DFT results

## a-B20Co46Fe29Ta5
r2SCAN meta-GGA results
remark: a learned potential made the glass; this method failed its lab check
vibrational thermal conductivity κ_vib (300 K): 0.82 W/(m K)

## melt-quenched amorphous B52C48 (ρ = 2.981 g/cm³)
r2SCAN+rVV10 results
remark: a learned potential made the glass; the glass is under strong stress
minimum thermal conductivity at room temperature (Cahill-Pohl model): 1.9 W/(m K)
high-T Cahill-Watson-Pohl minimum thermal conductivity: 5.1 W/(m K)
longitudinal elastic wave speed: 14.4 km s⁻¹
shear sound velocity: 8.47 km s⁻¹

## melt-quenched amorphous Sn0.52In0.48O1.76
r2SCAN with HSE06's shift results
remark: a learned potential made the glass
n at 633 nm: 2.105

## melt-quenched amorphous HfLaOxNy (Hf:La = 85:15, O:N = 62:38)
r2SCAN meta-GGA results
remark: a learned potential made the glass
dielectric constant κ (static): 24.978